First-principles data

1. cubic Y2O3 (Ia-3), Zr on Y's site, charge 0, spin 1/2, on the Y site with 6 O at a mean 2.28 Å, about C3 symmetry, nucleus: Zr with 6 O at 2.17 to 2.25 Å, part of the defect and with the most spin: PBEsol on HSE06 geometries N↑ − N↓ in the atom's Voronoi cell 0.387 electrons
2. elemental silicon-I, C_Si–Te_Si center, charge +1, spin 1/2, about C3v symmetry, nucleus: Te with 3 Si at 2.58 Å, part of the defect, 2.97 Å from the atom with the most spin: PBEsol on HSE06 geometries (remark: sensitive to the k-mesh) N↑ − N↓ in the atom's Voronoi cell 0.022 electrons
3. ordered Hf0.5Zr0.5O2 (Pc), F_O–W_Hf center, polar orthorhombic phase, Hf and Zr in alternate (001) planes, charge 0, spin 3/2, on the O site with 2 Hf and 1 Zr at a mean 2.11 Å, about C1 symmetry, nucleus: Zr with 7 O at 2.04 to 2.29 Å, 3.42 Å from the atom with the most spin: r2SCAN on HSE06 geometries N↑ − N↓ in the atom's Voronoi cell 0.015 electrons
4. zinc-blende gallium(III) phosphide, N_P–V_Ga center, charge -1, spin 1, about C3v symmetry, nucleus: Ga with 4 P at 2.34 to 2.37 Å, 2.34 Å from the atom with the most spin, mean of 3 alike: HSE06 N↑ − N↓ in the atom's Voronoi cell 0.006 electrons, atomic s spin population ρ_s (PAW sphere) -0.003 electrons, p contribution to the site's PAW-sphere spin magnetisation -0.002 electrons, d-orbital spin population in the atom's PAW sphere 0.007 electrons
5. wurtzite GaN (P63mc), Mn on Ga's site next to interstitial Li, charge +1, spin 2, about C1 symmetry, nucleus: Ga with 4 N at 1.93 to 1.96 Å, 3.01 Å from the atom with the most spin: r2SCAN on HSE06 geometries N↑ − N↓ in the atom's Voronoi cell 0.009 electrons
6. α-Al2O3 (R-3c), Nb on Al's site, charge -1, spin 3/2, about C3 symmetry, nucleus: Nb with 6 O at 2.11 to 2.16 Å, part of the defect and with the most spin: PBEsol on HSE06 geometries N↑ − N↓ in the atom's Voronoi cell 2.093 electrons
7. rutile TiO2 (P42/mnm), Os on Ti's site, charge +1, spin 3/2, about D2h symmetry, nucleus: Ti with 6 O at 1.91 to 2.01 Å, 3.6 Å from the atom with the most spin, mean of 4 alike: r2SCAN on HSE06 geometries N↑ − N↓ in the atom's Voronoi cell 0.015 electrons
8. Si2N2O (Cmc21), Sc on Si's site, charge 0, spin 1/2, about C1 symmetry, nucleus: Si with 1 O at 1.61 Å and 3 N at 1.71 to 1.75 Å, 1.75 Å from the atom with the most spin: PBEsol on HSE06 geometries N↑ − N↓ in the atom's Voronoi cell -0.003 electrons
9. monoclinic HfO2 (P21/c), W on Hf's site next to interstitial O, charge +1, spin 1/2, about C1 symmetry, nucleus: Hf with 8 O at 2.05 to 2.36 Å, 2.11 Å from the atom with the most spin: PBEsol on HSE06 geometries (remark: this charge is never the stable one) N↑ − N↓ in the atom's Voronoi cell -0.010 electrons
10. 4H-carborundum, Ti_Si–F_i center, 4H polytype, charge 0, spin 1/2, on the quasi-cubic site of Si, about Cs symmetry, nucleus: C with 4 Si at 1.88 to 1.90 Å, 5.05 Å from the atom with the most spin: r2SCAN on HSE06 geometries (remark: this charge is never the stable one) N↑ − N↓ in the atom's Voronoi cell 0.011 electrons
11. zircon-type ZrSiO4, F_O–V_O center, charge -2, spin 1/2, about Cs symmetry, nucleus: Zr with 7 O at 2.23 to 2.79 Å and 1 Si at 2.52 Å, with the most spin: DD-PBE0 on HSE06 geometries N↑ − N↓ in the atom's Voronoi cell 0.547 electrons
12. β-Ga2O3 (C2/m), Hf on Ga's site next to Zn on Ga's site, charge +1, spin 1/2, on the Ga site with 4 O at a mean 1.84 Å and the Ga site with 6 O at a mean 2.00 Å, about C1 symmetry, nucleus: Hf with 6 O at 1.97 to 2.18 Å, part of the defect, 4.7 Å from the atom with the most spin: HSE06 N↑ − N↓ in the atom's Voronoi cell 0.000 electrons